DFT-r2SCAN predicts that Ba4Nb2O12W [R3m] has a refractive index for light polarized perpendicular to the c axis of 2.187 and a refractive index for light polarized along the c axis of 2.059. DFT-r2SCAN predicts that Ag3PSe4 [I-42m] has a refractive index for light polarized perpendicular to the c axis of 2.981 and a refractive index for light polarized along the c axis of 2.985. DFT-r2SCAN predicts that ordered CuTe0.5S1.5 [Cc] has a refractive index n for polarisation along θ = 16° from z, φ = 180° from x of 3.152, a refractive index nb (E ∥ b) of 3.534 and a refractive index n for polarisation along θ = 74° from z, φ = 0° from x of 3.541. DFT-r2SCAN gives WMo3S8 [P-6m2] a refractive index for light polarized perpendicular to the c axis of 3.785 and a refractive index for light polarized along the c axis of 2.385. DFT-r2SCAN predicts that Ag2BGaS4 [I-4] has a refractive index for light polarized perpendicular to the c axis of 2.609 and a refractive index for light polarized along the c axis of 2.526. r2SCAN and r2SCAN+rVV10 gives Au2BaGeS4 [I222] a refractive index for light polarized along the a axis of 2.642, a refractive index nb (E ∥ b) of 2.461 and a refractive index for light polarized along the c axis of 2.391. DFT-r2SCAN predicts that P2Se6SmTl [P2_1] has a refractive index nb (E ∥ b) of 2.711, a refractive index n for polarisation along θ = 59° from z, φ = 180° from x of 2.723 and a refractive index n for polarisation along θ = 31° from z, φ = 0° from x of 2.762. DFT-r2SCAN gives AgAuBaGeS4 [C2] a refractive index nb (E ∥ b) of 2.384, a refractive index n for polarisation along θ = 46° from z, φ = 0° from x of 2.483 and a refractive index n for polarisation along θ = 44° from z, φ = 180° from x of 2.616. r2SCAN and r2SCAN+rVV10 gives GaAlSe3 [Cmc21] a refractive index for light polarized along the a axis of 2.672, a refractive index nb (E ∥ b) of 2.347 and a refractive index for light polarized along the c axis of 2.785. r2SCAN and r2SCAN+rVV10 predicts that Ba2InSbS5 [Cmc21] has a refractive index for light polarized along the a axis of 2.734, a refractive index nb (E ∥ b) of 2.439 and a refractive index for light polarized along the c axis of 2.438. DFT-r2SCAN gives AsBePSn [I2_12_12_1] a refractive index for light polarized along the a axis of 3.304, a refractive index nb (E ∥ b) of 3.292 and a refractive index for light polarized along the c axis of 3.186. DFT-r2SCAN predicts that Y4O4S3 [Amm2] has a refractive index for light polarized along the a axis of 2.655, a refractive index nb (E ∥ b) of 2.223 and a refractive index for light polarized along the c axis of 2.105. r2SCAN and r2SCAN+rVV10 predicts that BaBi2MgSr [Cmc2_1] has a refractive index for light polarized along the a axis of 3.227, a refractive index nb (E ∥ b) of 3.195 and a refractive index for light polarized along the c axis of 3.180. r2SCAN and r2SCAN+rVV10 gives CdMg2Te3 [Cc] a refractive index nb (E ∥ b) of 2.371, a refractive index n for polarisation along θ = 85° from z, φ = 0° from x of 2.373 and a refractive index n for polarisation along θ = 5° from z, φ = 180° from x of 2.379. DFT-r2SCAN predicts that B3Ba3BrO9Pb2 [C222_1] has a refractive index for light polarized along the a axis of 1.915, a refractive index nb (E ∥ b) of 1.917 and a refractive index for light polarized along the c axis of 1.925. DFT-r2SCAN predicts that Cs2TeO3 [P321] has a refractive index for light polarized perpendicular to the c axis of 1.709 and a refractive index for light polarized along the c axis of 1.672.